Calculated properties

With r2SCAN shifted to the HSE06 gap, we obtain for Na2CuSbS3 [P2_1/c] a refractive index n (λ → ∞) of 2.50, an ε_∞ of 6.23, a n(589 nm) of 3.05, a zero-frequency electronic birefringence Δn(0) of 0.347, a birefringence at a wavelength of 589 nm of 1.227 and a photon energy hν at the 1 per micron onset of direct absorption of 2.13 eV.

Calculations on LaGaTe2 [R-3m] with r2SCAN+rVV10 shifted to the HSE06 gap yield a refractive index n (λ → ∞) of 3.20, an ε_∞ of 10.2, a n(589 nm) of 3.98, a zero-frequency electronic birefringence Δn(0) of 0.020, a birefringence at a wavelength of 589 nm of 0.022 and a photon energy hν at the 1 per micron onset of direct absorption of 1.90 eV.

Calculations on MnTiVSe2S2 [Cm] with r2SCAN shifted to the HSE06 gap yield a refractive index n (λ → ∞) of 3.71, an ε_∞ of 13.8, a n(589 nm) of 3.56, a zero-frequency electronic birefringence Δn(0) of 0.469, a birefringence at a wavelength of 589 nm of 0.527 and a photon energy hν at the 1 per micron onset of direct absorption of 1.06 eV.

With r2SCAN+U shifted to the HSE06 gap, we obtain for ErCrTeO6 [P-31c] a refractive index n (λ → ∞) of 1.94, an ε_∞ of 3.76, a n(589 nm) of 1.97, a zero-frequency electronic birefringence Δn(0) of 0.088, a birefringence at a wavelength of 589 nm of 0.097 and an Abbe number V_d of 41.